Simulation summary

- low-density amorphous InGaZnO₄ (4.75 g/cm³), O atom (bonded to 1 Ga and 2 Zn at 1.79 to 1.92 Å), defect-free quenched configuration #4: r²SCAN with semicore states (remark: such values missed their lab check; a learned potential made the glass) electric quadrupole coupling constant C_Q of the O-17 nucleus -4.75 MHz